DFT results

the study of a defect (r²SCAN, along one configuration coordinate) gives Co(Ge) in tetragonal Mg2SnGeP4 (#82) a width of the defect's emission band at half its height, at 300 K of 0.24 eV and a defect's Huang-Rhys factor of 5.9. the study of a defect (r²SCAN+rVV10, along one configuration coordinate) predicts that Ge(S) in orthorhombic Ag2S3 (#43) has a width of the defect's emission band at half its height, at 300 K of 0.25 eV and a defect's Huang-Rhys factor of 7.7. the study of a defect (r²SCAN+rVV10, along one configuration coordinate) gives Ag on Mg's site in MgC20N2F28 (P-1) a width of the defect's emission band at half its height, at 300 K of 0.40 eV and a defect's Huang-Rhys factor of 2.2. the study of a defect (r²SCAN, along one configuration coordinate) gives Mn on Si's site in alpha-Si3N4 (P31c) a width of the defect's emission band at half its height, at 300 K of 0.66 eV and a defect's Huang-Rhys factor of 8.7. the study of a defect (r²SCAN, along one configuration coordinate) predicts that Sr on Y's site in tetragonal YOF (P4/nmm) has a width of the defect's emission band at half its height, at 300 K of 0.78 eV and a defect's Huang-Rhys factor of 32.7. the study of a defect (r²SCAN, along one configuration coordinate) gives Si(N) in cubic CuBC4N4 (#215) a width of the defect's emission band at half its height, at 300 K of 0.16 eV. the study of a defect (r²SCAN+rVV10, along one configuration coordinate) gives Ag(Cd) in monoclinic Mg2Cd2TeSe3 (#5) a width of the defect's emission band at half its height, at 300 K of 0.27 eV and a defect's Huang-Rhys factor of 9.1. the study of a defect (r²SCAN, along one configuration coordinate) predicts that Mg(Ga) in monoclinic CaGa2S4 (#14) has a width of the defect's emission band at half its height, at 300 K of 0.51 eV and a defect's Huang-Rhys factor of 27.2. the study of a defect (r²SCAN, along one configuration coordinate) gives Fe on P's site in Zn6VO4(PO4)3 (P1) a width of the defect's emission band at half its height, at 300 K of 0.66 eV and a defect's Huang-Rhys factor of 18.7. the study of a defect (r²SCAN, along one configuration coordinate) predicts that Ti(Bi) in triclinic Bi14WO24 (#1) has a width of the defect's emission band at half its height, at 300 K of 0.62 eV and a defect's Huang-Rhys factor of 14.5. the study of a defect (r²SCAN+rVV10, along one configuration coordinate) gives Sb on Te's site in MgCd3Te4 (P-43m) a width of the defect's emission band at half its height, at 300 K of 0.33 eV and a defect's Huang-Rhys factor of 16.2. the study of a defect (r²SCAN+rVV10, along one configuration coordinate) gives N(Se) in rhombohedral ordered MgSe0.75S0.25 (#160) a width of the defect's emission band at half its height, at 300 K of 0.45 eV and a defect's Huang-Rhys factor of 14.8. the study of a defect (r²SCAN, along one configuration coordinate) predicts that Cu(Ge) in monoclinic GeNb2O6 (#15) has a width of the defect's emission band at half its height, at 300 K of 0.53 eV and a defect's Huang-Rhys factor of 11.0. the study of a defect (r²SCAN, along one configuration coordinate) gives Pd(Hf) in trigonal Hf2(CN2)N2 (#164) a width of the defect's emission band at half its height, at 300 K of 0.52 eV and a defect's Huang-Rhys factor of 11.1. the study of a defect (r²SCAN, along one configuration coordinate) gives Cr(Hf) in orthorhombic Hf(CN2)2 (#60) a width of the defect's emission band at half its height, at 300 K of 0.59 eV and a defect's Huang-Rhys factor of 4.4. the study of a defect (r²SCAN+rVV10, along one configuration coordinate) predicts that Cr on Cu's site in Cu2CdGeTe3Se (Cm) has a width of the defect's emission band at half its height, at 300 K of 0.13 eV. the study of a defect (r²SCAN, along one configuration coordinate) predicts that P(S) in hexagonal CaZnOS (#186) has a width of the defect's emission band at half its height, at 300 K of 0.49 eV and a defect's Huang-Rhys factor of 16.3. the study of a defect (r²SCAN+rVV10, along one configuration coordinate) gives Cr(C) in triclinic C5H7ON3S·3H2O (#2) a width of the defect's emission band at half its height, at 300 K of 0.65 eV and a defect's Huang-Rhys factor of 13.4. the study of a defect (r²SCAN, along one configuration coordinate) gives Lu(Pa) in monoclinic Li3PaS4 (#13) a width of the defect's emission band at half its height, at 300 K of 0.46 eV and a defect's Huang-Rhys factor of 20.7. the study of a defect (r²SCAN, along one configuration coordinate) gives C(O) in m-HfO2 a width of the defect's emission band at half its height, at 300 K of 0.72 eV and a defect's Huang-Rhys factor of 13.3. the study of a defect (r²SCAN, along one configuration coordinate) gives Ru(Cu) in monoclinic Cu2ZnGeTeS3 (#8) a width of the defect's emission band at half its height, at 300 K of 0.24 eV and a defect's Huang-Rhys factor of 8.5. the study of a defect (r²SCAN, along one configuration coordinate) predicts that W(V) in monoclinic MgV2O6 (#12) has a width of the defect's emission band at half its height, at 300 K of 0.68 eV and a defect's Huang-Rhys factor of 11.0. the study of a defect (r²SCAN, along one configuration coordinate) gives N on O's site in pyrochlore Sc2Si2O7 (Fd-3m) a width of the defect's emission band at half its height, at 300 K of 0.79 eV and a defect's Huang-Rhys factor of 20.4. the study of a defect (r²SCAN+rVV10, along one configuration coordinate) gives Sn(Se) in trigonal MoSeS (#164) a width of the defect's emission band at half its height, at 300 K of 0.19 eV and a defect's Huang-Rhys factor of 4.5. the study of a defect (r²SCAN+rVV10, along one configuration coordinate) predicts that Si(Se) in orthorhombic Au2(SeO3)2(SeO4) (#36) has a width of the defect's emission band at half its height, at 300 K of 0.32 eV and a defect's Huang-Rhys factor of 3.8. the study of a defect (r²SCAN, along one configuration coordinate) predicts that Mn(Ti) in cubic TiV2O7 (#205) has a width of the defect's emission band at half its height, at 300 K of 0.67 eV and a defect's Huang-Rhys factor of 8.8. the study of a defect (r²SCAN+rVV10, along one configuration coordinate) gives Cu(Cd) in cubic ordered Hg0.25Cd0.75S (#215) a width of the defect's emission band at half its height, at 300 K of 0.25 eV and a defect's Huang-Rhys factor of 10.4. the study of a defect (r²SCAN, along one configuration coordinate) predicts that Ni(Al) in monoclinic ordered Sc0.25Al0.75N (#8) has a width of the defect's emission band at half its height, at 300 K of 0.52 eV and a defect's Huang-Rhys factor of 7.0. the study of a defect (r²SCAN+rVV10, along one configuration coordinate) predicts that Sb(Se) in monoclinic Zn3TeSe2 (#9) has a width of the defect's emission band at half its height, at 300 K of 0.28 eV and a defect's Huang-Rhys factor of 12.8. the study of a defect (r²SCAN, along one configuration coordinate) gives Mg(Ga) in trigonal GaGeO3 (#162) a width of the defect's emission band at half its height, at 300 K of 0.67 eV and a defect's Huang-Rhys factor of 20.5. the study of a defect (r²SCAN, along one configuration coordinate) predicts that Rb(Sr) in tetragonal Sr12Al14O33 (#82) has a width of the defect's emission band at half its height, at 300 K of 0.67 eV and a defect's Huang-Rhys factor of 33.0. the study of a defect (r²SCAN, along one configuration coordinate) gives Ni(Zr) in monoclinic Pb8Zr5Ti3O24 (#6) a width of the defect's emission band at half its height, at 300 K of 0.69 eV and a defect's Huang-Rhys factor of 16.5.